DFT results

copper (Cu) (Fm-3m), pair of substitutional tantalum (replacing copper) and interstitial boron atoms, 108-site supercell, 2.44 Å apart, sharing 3 host neighbours, B beside 6 Cu
functional: DFT (r2SCAN)
remark: not checked against measurements; the lone B has another site of nearly the same energy
binding energy of the complex (positive if association is favoured): 0.445 eV